Computed values

formula, space group, system, functional, remark, result
hexagonal SnNi₂Sb, P6̄m2, -, AM05, -, density of states within about 0.2 eV of the Fermi level 0.484 states/eV per atom; mean Fermi velocity 6.631 10⁵ m/s
tetragonal Al₄CuW, P4/mmm, -, WC, -, density of states within about 0.2 eV of the Fermi level 0.413 states/eV per atom
YLuAgO2, I4mm, -, rev-vdW-DF2, -, density of states within about 0.2 eV of the Fermi level 0.204 states/eV per atom
hexagonal SnPt, -, "(0001) biaxial strain, ε_∥ = +1.5%, ε_⊥ = 0", revTPSS, -, "density of states within about 0.2 eV of the Fermi level 0.368 states/eV per atom; mean Fermi velocity 9.901 10⁵ m/s; energy relative to the unstrained cell 9.134 meV/atom; mean in-plane stress, positive in tension 4.597 GPa"
tetragonal BiTi₂, I4/mmm, biaxially strained by +3% in the (100) plane, MS0, -, density of states within about 0.2 eV of the Fermi level 1.077 states/eV per atom
tetragonal Pd₆ZrSc, P4/mmm, -, optB88-vdW, -, density of states within about 0.2 eV of the Fermi level 0.329 states/eV per atom
tetragonal MoTi₃Ge₂, P4/mmm, -, mBEEF, -, density of states within about 0.2 eV of the Fermi level 0.615 states/eV per atom
orthorhombic AlHf₂Si₂, Immm, "(010) biaxial strain, ε_∥ = +1.6%, ε_⊥ = 0", HSE06, -, "density of states within about 0.2 eV of the Fermi level 0.345 states/eV per atom; energy relative to the unstrained cell 9.548 meV/atom; mean in-plane stress, positive in tension 5.501 GPa"
rhombohedral Mo₂V₃, R3̄m, at a pressure of 3 GPa, HSE06, -, density of states within about 0.2 eV of the Fermi level 0.548 states/eV per atom
tetragonal Al₂CuNiRu, I4mm, [110] axis strained uniaxially by -1.2%, r2SCAN, -, "density of states within about 0.2 eV of the Fermi level 0.412 states/eV per atom; Drude plasma energy (mean over directions) 5.180 eV; resistivity times mean free path, ρλ (mean over directions) 10.60 10⁻¹⁶ Ω m²; energy relative to the unstrained cell 1.433 meV/atom; uniaxial stress, positive in tension -3.162 GPa"
Ta2NbAsP2, Amm2, -, PBEsol, -, density of states within about 0.2 eV of the Fermi level 0.172 states/eV per atom
trigonal Ga₂Ag₂STe₃, P3m1, -, BEEF-vdW, -, density of states within about 0.2 eV of the Fermi level 0.757 states/eV per atom
cubic InCuAgSc, F4̄3m, -, PBEsol, -, density of states within about 0.2 eV of the Fermi level 0.383 states/eV per atom; mean Fermi velocity 6.176 10⁵ m/s; shear modulus (Hill average) 36.42 GPa; Young's modulus (Hill average) 97.95 GPa; elastic constant C11 124.3 GPa; elastic constant C12 95.47 GPa
hexagonal AlInSc₄, P6̄m2, "+1.5% shear, axes [0001] and [11̄00]", LDA (VWN), -, density of states within about 0.2 eV of the Fermi level 1.425 states/eV per atom
rhombohedral Zr₃N₂, R3̄m, at a pressure of 1.5 GPa, HSE06, "doubtful: the average over energy may be far from the value at the Fermi level itself, and can even change the other way", density of states within about 0.2 eV of the Fermi level 0.293 states/eV per atom
trigonal Zn₂Ni₂NbTi, P3̄m1, at a pressure of 5 GPa, HSE06, -, density of states within about 0.2 eV of the Fermi level 0.348 states/eV per atom